DFT results

Ga2Cu2Li4Cs4Se5S3 (space group P1, No. 1)
functional: a fit to the RPA's screening (on r2SCAN's bands)
screening parameter: 1.20 Å⁻¹

K2CdTe2 (space group Ibam)
functional: a fit to the RPA's screening (on r2SCAN's bands)
screening parameter: 1.10 Å⁻¹

Be3BN3 (space group P63mc, No. 186)
functional: a fit to the RPA's screening (on r2SCAN's bands)
screening parameter: 1.53 Å⁻¹

lithium strontium bismuth telluride LiSr4BiTe3 (space group Pbcm, No. 57)
functional: a fit to the RPA's screening (on r2SCAN's bands)
screening parameter: 1.13 Å⁻¹

HgMgSi2N4 (space group I-4, No. 82)
functional: a fit to the RPA's screening (on r2SCAN's bands)
screening parameter: 1.42 Å⁻¹

Zn2HgSi3As6 (space group Pna21, No. 33)
functional: a fit to the RPA's screening (on r2SCAN's bands)
screening parameter: 1.21 Å⁻¹

In2AlP3 (space group Imm2)
functional: a fit to the RPA's screening (on r2SCAN's bands)
screening parameter: 1.20 Å⁻¹

gallium(III) sulfide (space group C2/m, No. 12)
functional: a fit to the RPA's screening (on r2SCAN's bands)
screening parameter: 1.28 Å⁻¹

Al2GaBeGeN5 (space group C2221, No. 20)
functional: a fit to the RPA's screening (on r2SCAN's bands)
screening parameter: 1.42 Å⁻¹

ScSb3O14P2 (space group R-3m, No. 166)
functional: a fit to the RPA's screening (on r2SCAN's bands)
screening parameter: 1.38 Å⁻¹

germanium telluride (space group P63mc, No. 186)
functional: a fit to the RPA's screening (on r2SCAN's bands)
screening parameter: 1.08 Å⁻¹

monazite-type strontium selenate
functional: a fit to the RPA's screening (on r2SCAN's bands)
screening parameter: 1.40 Å⁻¹

X2-Sc2SiO5 (space group C2/c)
functional: a fit to the RPA's screening (on r2SCAN's bands)
screening parameter: 1.42 Å⁻¹

Al2O5Te (space group P-1, No. 2)
functional: a fit to the RPA's screening (on r2SCAN's bands)
screening parameter: 1.38 Å⁻¹

titanium ruthenium iridium germanide Ti2RuIr2Ge2 (space group R3m, No. 160)
functional: a fit to the RPA's screening (on r2SCAN's bands)
screening parameter: 1.49 Å⁻¹

sodium indium aluminum selenide Na2InAlSe4 (space group I-42m, No. 121)
functional: a fit to the RPA's screening (on r2SCAN's bands)
screening parameter: 1.17 Å⁻¹

Cd2Sr3P2Se2 (space group R-3m, No. 166)
functional: a fit to the RPA's screening (on r2SCAN's bands)
screening parameter: 1.21 Å⁻¹

barium lead sulfide BaPbS2 (space group Amm2, No. 38)
functional: a fit to the RPA's screening (on r2SCAN's bands)
screening parameter: 1.20 Å⁻¹

zinc beryllium sulfide ZnBeS2 (space group I-42d, No. 122)
functional: a fit to the RPA's screening (on r2SCAN's bands)
screening parameter: 1.32 Å⁻¹

Cd2Ca3As2Se2 (space group R-3m, No. 166)
functional: a fit to the RPA's screening (on r2SCAN's bands)
screening parameter: 1.21 Å⁻¹

Be7O6S (space group R3, No. 146)
functional: a fit to the RPA's screening (on r2SCAN's bands)
screening parameter: 1.49 Å⁻¹

3C-SiC (space group F-43m)
functional: a fit to the RPA's screening (on r2SCAN's bands)
screening parameter: 1.43 Å⁻¹

β-vanadium(V) oxide
functional: a fit to the RPA's screening (on r2SCAN's bands)
screening parameter: 1.37 Å⁻¹

sodium bismuth sulfide (space group I41/amd, No. 141)
functional: a fit to the RPA's screening (on r2SCAN's bands)
screening parameter: 1.17 Å⁻¹

Hf2Ba3K2O5ClF5 (space group P4/nmm, No. 129)
functional: a fit to the RPA's screening (on r2SCAN's bands)
screening parameter: 1.36 Å⁻¹

MgSrBa2Si2O8 (space group P-3m1, No. 164)
functional: a fit to the RPA's screening (on r2SCAN's bands)
screening parameter: 1.41 Å⁻¹

Ga2MgLuSrS6F (space group P312, No. 149)
functional: a fit to the RPA's screening (on r2SCAN's bands)
screening parameter: 1.25 Å⁻¹

potassium scandium selenide KScSe2 (space group R-3m, No. 166)
functional: a fit to the RPA's screening (on r2SCAN's bands)
screening parameter: 1.21 Å⁻¹

In2SeS (space group Pmn21, No. 31)
functional: a fit to the RPA's screening (on r2SCAN's bands)
screening parameter: 1.21 Å⁻¹

chalcopyrite CuGaSe2 (space group I-42d)
functional: a fit to the RPA's screening (on r2SCAN's bands)
screening parameter: 1.22 Å⁻¹

ZrAgRbSeS2 (space group Cmcm, No. 63)
functional: a fit to the RPA's screening (on r2SCAN's bands)
screening parameter: 1.23 Å⁻¹

strontium aluminum thorium oxide SrAl2ThO6 (space group P4/nbm, No. 125)
functional: a fit to the RPA's screening (on r2SCAN's bands)
screening parameter: 1.49 Å⁻¹